{"formula": "initially bare W(110), then modified (added H: 28.3 per nm²)", "case": "recoil ejection of WH from the surface, kick along the outward normal to the group WH as a whole, which has 10 W-W and 4 W-H bonds to the surface and whose W lies 1.73 Å below the highest atom, 0.85 nm² cell at 0 K, one trajectory after a recoil of 11.28 eV, the departing fragment being the kicked atoms with any ligands that hung on them, less any that have broken away", "xc": "r²SCAN molecular dynamics", "height gained by the departing fragment at t = 16.19 fs [Å]": 0.54, "height gained by the departing fragment at t = 31.8 fs [Å]": 1.02, "height gained by the departing fragment at t = 50.73 fs [Å]": 1.54, "height gained by the departing fragment at t = 71.3 fs [Å]": 2.01, "height gained by the departing fragment at t = 96.99 fs [Å]": 2.51, "height gained by the departing fragment at t = 130.39 fs [Å]": 3.01}
{"formula": "aminated monoclinic HfO2(001), with 3.8 bridging NH2 and 3.8 bridging OH per nm², then modified (added HCl: 1.9 per nm²)", "case": "recoil ejection of HfCl from the surface, Hf at z_top − 3.18 Å (z_top = highest atom), HfCl kicked as one unit along the outward normal with its shared ligands, bonded to the surface via 6 Hf-O and 1 Cl-Hf, A = 1.06 nm², T = 0 K, 25.11 eV recoil, single trajectory, fragment = kicked atoms + ligands that went with them − any that came off", "xc": "r²SCAN molecular dynamics", "remark": "may be off, as the trajectory didn't conserve energy well", "height gained by the departing fragment at t = 11.8 fs [Å]": 0.55, "height gained by the departing fragment at t = 22.3 fs [Å]": 1.01, "height gained by the departing fragment at t = 35.8 fs [Å]": 1.54, "height gained by the departing fragment at t = 49.3 fs [Å]": 2.03, "height gained by the departing fragment at t = 64.3 fs [Å]": 2.50, "height gained by the departing fragment at t = 82.3 fs [Å]": 3.00}